Simulation summary

| Compound | Space group | Method | Result |
|---|---|---|---|
| Rb2Mg2S3 | C2/m | DFT (r2SCAN) | E_f -1.6 eV per atom |
| Cs3Ag3As2 | R-3m, rhombohedral | hybrid DFT (HSE06) | calculated E_g^dir 2.10 eV |
| PbMoF6 | P-1, triclinic | derived from the RPA on formation and cohesion (on r2SCAN's orbitals) | ΔE_f per F atom (RPA) -3.26 eV |
| TaAu4 | I4/m, tetragonal | DFT (r2SCAN) | shear modulus G 25 GPa; elastic modulus (E) 72 GPa |